Computed values

We ran r²SCAN on tetragonal Ga₂NbHf₂ [#127] (constrained to the Ta₂NbGa₂ lattice) and found that its bulk modulus K is 212 GPa.
We ran LDA on tetragonal SnMnGe [#107] (↑↑ spin arrangement) and found that its magnetization M is 0.4 μ_B/atom.
We ran PET-OMAD-S (machine-learned potential) on trigonal Al₃GaNAs₃ [#156] and found that its heat of formation is -0.4 eV/atom.
When rhombohedral Zn₂CoMgO₆ [#146] (pressurized to 5 GPa) is calculated with r²SCAN, the cell length a is 4.992 Å, the c lattice constant is 13.18 Å, the density is 5.428 g/cc, the average distance from each atom to its closest neighbor is 1.876 Å and the mean distance d_avg of the 6 nearest atoms from the Co site is 1.839 Å.
We ran r²SCAN on Co5BiO8 [R-3m] and found that its magnetization M is 0.1 μ_B/atom.
We ran SevenNet-0 (machine-learned potential) on orthorhombic GaAlHg₂Ti₂Hf₂ [#25] and found that its Voigt–Reuss–Hill shear modulus is 26.25 GPa, its VRH Young's modulus is 72.70 GPa, its Poisson's ratio (Voigt–Reuss–Hill average) is 0.385, its longitudinal wave velocity of the polycrystalline aggregate is 3.614 km s⁻¹, its transverse sound velocity v_t of the polycrystalline aggregate is 1.564 km s⁻¹ and its Debye temperature derived from elastic moduli is 199.3 K.
When tetragonal GaMnGe [#129] (-1% (001) biaxial strain) is calculated with r²SCAN, the DOS near E_F (about ±0.2 eV) is 0.350 states/eV per atom, the degree of spin polarisation around E_F is 51.41 % and the highest spin moment of any atom is 2.542 μ_B. In the lab, unstrained GaMnGe (Cu2Sb type, P4/nmm) shows an ordered moment of 1.66 μB (for Mn, M(I) site).
When LuCl3 [P63/m] is calculated with PBEsol, the atomic volume is 24 Å^3/atom.